Computed values

formula; space group; case; theory; remark; result
amorphous gallium-zinc oxide (5:1 Ga:Zn); -; O atom (bonded to 3 Ga at 1.84 to 1.90 Å), quenched structure 3, no defects; r2SCAN; "such values missed their lab check; a learned potential made the glass"; "quadrupole coupling C_Q of ¹⁷O 5.58 MHz; field-gradient asymmetry η 0.13"
(CH3)2NNH2 adsorbed on Ru(0001) precovered with 2.9 tmm per nm²; -; 1.02 nm² cell, tmm: trimethylenemethane; RPBE//rev-vdW-DF2; the same calculation in rev-vdW-DF2 missed its lab check on clean surfaces; "adsorption energy (negative if bound) 1.29 eV; change in adsorption energy from the clean surface (positive if weaker) 1.78 eV"
hydroxylated HfO2 (monoclinic) (-111), 2.3 terminal + 2.3 bridging OH/nm^2; -; reaction O-H* + HfCl4 → O-HfCl3* + HCl (first ligand exchange), 1.31 nm² simulation cell; rev-vdW-DF2//r2SCAN+rVV10; "not checked against measurements; other bonds change too"; adsorption energy before reaction (negative if bound) -2.45 eV
a free-standing (100) film of 6 cation layers cut from rutile (P42/mnm) GeO2; -; 2×2 cell, with 3 HF taken up on each face per 51 Å² cell; r2SCAN+rVV10; not checked against measurements; "surface energy (mean of both faces, relative to the crystal and free HF at 0 K) 0.04 J/m2; energy relative to the bulk rutile (P42/mnm) phase and free HF at 0 K 9.9 meV per cation; energy change from the bare film (per HF taken up, negative if favorable) -1.514 eV"
polar orthorhombic HfO2 (space group 29) with cation-site Mg at 6.25% and compensating O vacancies on 3.12% of the O sublattice; -; (001) film, -2% epitaxial strain, one Hf30Mg2O62 SQS supercell; r2SCAN+rVV10; not checked against measurements; "lattice constant a 5.100 Å; lattice constant b 4.923 Å; lattice constant c 5.124 Å"
Ga diffusion along the coincidence interface of Ru(0001) with Ti-terminated TiN(111); -; matched at 16:13 surface cells, rotated by 13.9°, TiN strained by 0.3% and 0.3%; r2SCAN; "this method missed its lab check; an idealized interface"; "migration barrier of the pair of substitutional Ga and a vacancy on Ru sites (along [2-1-10]) 2.12 eV; migration barrier of the pair of substitutional Ga and a vacancy on Ru sites (along [01-10]) 2.12 eV"
(101) face of alpha-cristobalite SiO2 carrying 4.9 hydroxyls per square nanometre as single silanols; -; "Sb atom (in C4H10O2Sb; bonded to 2 O, and to O of the surface) of the adsorbed product of the step O-H* + Sb(OEt)3 → O-Sb(OEt)2* + EtOH, 0.61 nm⁻² coverage"; r2SCAN+rVV10; the product may have lower forms; "shortest bond length Sb-O 1.94 Å; longest bond length Sb-O 1.98 Å; bond length Sb-O (to the surface) 1.95 Å; height above the adsorbate-free surface's top heavy atom 1.4 Å"
OH-terminated m-ZrO2(-111) (4.5 bridging OH nm⁻²); -; "F atom (bonded to Si, and to Zr of the surface; one of 2 alike) of intact adsorbed SiF4, 0.75 nm⁻² coverage"; HSE06 ΔSCF on r2SCAN+rVV10 geometries; "not checked against measurements; a bond of the surface opens"; core-level F 1s binding-energy shift (relative to F bonded to Si in gaseous SiF4) -4.46 eV
lone Mg ad-atom on Pd(100); -; -; transition-state theory on RPBE with PBEsol's prefactor; "the same calculation in r2SCAN+rVV10 missed its lab check on barriers; the slab's magnetism may be an artefact"; "rate per path of hopping in the easiest direction (25 °C) 220 s⁻¹; rate per path of hopping in the easiest direction (100 °C) 27000 s⁻¹; rate per path of hopping in the easiest direction (250 °C) 6.4e+06 s⁻¹; rate per path of hopping in the easiest direction (400 °C) 1.3e+08 s⁻¹"
rutile SnO2; P42/mnm; Tc on Sn's site, charge +2, spin 1/2, about D2h symmetry, nucleus: O with 1 Tc at 1.93 Å and 2 Sn at 2.14 to 2.17 Å, 1.93 Å from the atom with the most spin, mean of 4 alike; HSE06; -; "isotropic ¹⁷O hyperfine coupling a 0.64 MHz; axial ¹⁷O hyperfine coupling b (A∥ = a + 2b) -6.67 MHz; quadrupole coupling eQVzz/h of ¹⁷O 3.00 MHz; field-gradient asymmetry η 0.58; net spin on the atom (in its Voronoi cell) 0.026 electrons; net p spin on the atom (in its PAW sphere) 0.004 electrons"
amorphous gallium-zinc oxide (1:1 Ga:Zn); -; "O atom (bonded to 1 Ga and 3 Zn; to 1 Ga and 2 Zn without the defect; 3.77 Å from the defect) at an O vacancy (charge +2; the missing O was bonded to 2 Ga and 1 Zn; nearest metals Ga at 3.0 Å, Zn at 3.0 Å, Ga at 3.0 Å, Ga at 3.0 Å and Ga at 3.7 Å)"; LAK on r2SCAN geometries; "such values missed their lab check; a learned potential made the glass; includes a lasting rearrangement of the glass"; quadrupole coupling C_Q of ¹⁷O -3.38 MHz
reaction ScCp3(g) + 1/2 Si2H6(g) → ScSi(s) + 3 CpH(g); -; -; rev-vdW-DF2; this method missed its lab check, putting depositions too far uphill; "electronic reaction energy 1.32 eV; reaction free energy with each gas at 1 bar (200 °C) 0.26 eV; reaction free energy with each gas at 1 bar (300 °C) 0.03 eV; reaction free energy with each gas at 1 bar (400 °C) -0.20 eV"
aqueous oxidation of the Si-P bond of Si(OH)3-PH2 (a cluster model of phosphorus-doped silicon) by H2O2; -; stepwise oxidation mechanism, 3 additional explicit waters, etchant concentration 1 mol/L; r2SCAN-D4/SMD//B3LYP-D4; "this method missed its lab check; the change with temperature is unreliable; a lower path may exist"; log10 of the Eyring rate per bond in s⁻¹ (80 °C, 1 mol/L of etchant) 1.0
the gas-phase silylation Ir(Me-amd)(CO)2 + Si2H6 → Ir(SiH3)(CO)2 + SiH3N(C(CH3)(NCH3))(CH3); -; Me-amd: N,N'-dimethylacetamidinate; transition-state theory with Eckart tunneling on ωB97M-V//ωB97X-D3(BJ); not checked against measurements; "log10 of the reaction probability per collision (100 °C, high-pressure limit) -11.7; log10 of the reaction probability per collision (200 °C, high-pressure limit) -10.5; log10 of the reaction probability per collision (300 °C, high-pressure limit) -9.7; log10 of the reaction probability per collision (400 °C, high-pressure limit) -9.1"
near-interface Si_C defect in SiO2/4H-SiC(1-100); -; 4-fold Si-coordinated site in 4H-SiC, 0.7 Å away from interface 1; HSE06; "one site in one model; includes a wider rearrangement of the stack; a charge may be bound only by the small cell; this method missed its lab check"; effective correlation energy U (charge +1) 0.05 eV
niobium subnitride; P-31m, trigonal; substitutional Zn impurity at the Nb site, rich limits from the elemental reference phases or the onset of spontaneous vacancy formation, neglecting secondary compound phases; RPBE on r2SCAN geometries; not checked against measurements; "solution energy (Nb-rich, Zn from bulk Zn) 2.18 eV; solution energy (N-rich, Zn from bulk Zn) 0.96 eV"
scission of Zr(C2H5)I3* into ZrI3* and C2H5* on Al-terminated ZrAl3 (110) in the D0₂₃ (ZrAl3-type) structure; -; -; harmonic transition-state theory on RPBE//rev-vdW-DF2; -; "log10 of the forward rate constant in s⁻¹ (200 °C) 9.2; log10 of the forward rate constant in s⁻¹ (300 °C) 9.9; log10 of the forward rate constant in s⁻¹ (400 °C) 10.5; log10 of the backward rate constant in s⁻¹ (300 °C, per site at unit coverages) 7.6"
In-doped Zn2SnO4 (P4122), 6.25% In_Zn, 1.5×10²¹ cm⁻³; -; ordered neutral dopants, site CN = 6 (O neighbors), undoped-host lattice (r2SCAN), site sym. 2, w/o SOC; TASK on r2SCAN geometries; "not checked against measurements; another form is close in energy, and other methods may prefer it"; "band velocity relative to the undoped band's (corrected for the array's band folding, at the Fermi surface) 1.01; spectral weight kept by the unfolded band (at the Fermi surface) 99 %; share of the band on In (at the Fermi surface) 2.8 %; share of the band on the replaced atom before doping (at the Fermi surface) 0.9 %"
Ni2Si; Pnma; Fe on Ni's site, the lowest of the inequivalent sites; RPBE on r2SCAN geometries; -; magnetic moment of Fe 1.61 μB
H-terminated Ge(111); -; "reaction Ge2H6(g) + H* → GeH3* + GeH4(g) (exchange with a surface group; the molecule's Ge atom gives one of its own H atoms to the leaving group, and takes the surface's) at a surface Ge atom, 1.25 nm² simulation cell"; transition-state theory on r2SCAN+rVV10; not checked against measurements; "log10 of the rate of crossing the barrier in s⁻¹ (from the gas at 1 Torr, per free site, 300 °C) -8.4; log10 of the rate of crossing the barrier in s⁻¹ (from the gas at 1 Torr, per free site, 400 °C) -6.7; log10 of the rate of crossing the barrier in s⁻¹ (from the gas at 1 Torr, per free site, 500 °C) -5.4; log10 of the rate constant of crossing the barrier in s⁻¹ (from the adsorbed state, 300 °C) 0.5; log10 of the rate constant of crossing the barrier in s⁻¹ (from the adsorbed state, 400 °C) 2.4"
non-crystalline In–Ga–Zn oxide with [In]:[Ga]:[Zn] = 1:2:1; -; "Ga atom (bonded to 4 O; 3.07 Å from the defect) at an O vacancy holding one H (charge -1; as H on metal; the missing O was bonded to 1 In, 1 Ga and 1 Zn; nearest metals In at 1.6 Å, Zn at 1.9 Å, Ga at 2.1 Å, Ga at 3.1 Å and Ga at 3.3 Å)"; r2SCAN; "not checked against measurements; a learned potential made the glass; it may ionize in a larger cell; metals trap two of the electrons, and in HSE06 such forms are almost never as stable as charge +1; includes a lasting rearrangement of the glass; without the cell's charged background, about 0.2 eV higher per unit of positive charge; with the core hole its sign may differ"; "initial-state Ga 1s binding-energy shift (relative to its element's mean in the defect-free film) -0.13 eV; initial-state Ga 1s binding-energy shift (relative to the same atom without the defect) 0.05 eV"
amorphous indium-gallium oxide (3:1 In:Ga); -; "O atom (bonded to 4 In; 3.56 Å from the defect) at an O vacancy (charge 0; the missing O was bonded to 3 In and 1 Ga; nearest metals In at 1.5 Å, In at 2.4 Å, Ga at 2.5 Å, In at 2.6 Å and In at 2.8 Å)"; HSE06 on r2SCAN geometries; "such values missed their lab check; a learned potential made the glass; it may ionize in a larger cell; includes a lasting rearrangement of the glass"; quadrupole coupling C_Q of ¹⁷O 1.29 MHz
Si-N bond scission by aqueous H3PO4 in SiF3-N(SiH3)2 (a model cluster for Si3N4); -; no further explicit waters, etchant at 1 mol/L, associative path; PBE0-D3(BJ)/SMD//B3LYP-D4; "this method missed its lab check; the change with temperature is unreliable; ωB97M-V's Si-N barriers are far below those from measured etch rates"; "log10 of the Eyring rate per bond in s⁻¹ (80 °C, 1 mol/L of etchant) 5.8; log10 of the Eyring rate per bond in s⁻¹ (160 °C, 1 mol/L of etchant) 5.4"
gallium monoarsenide; -; vacancy on the As sublattice complexed with a H interstitial, total magnetization (μB): 1 for q = -1, 0 for q = -2; r2SCAN + one-dimensional multiphonon theory with HSE06 coupling; "one charge is never the lowest (negative U); the same atoms are lower as another defect; one vibration describes it poorly; such values missed their lab check badly, and real capture can be far faster"; direct multiphonon capture cross-section at 300 K (electron capture at charge -1) 2.3e-19 cm²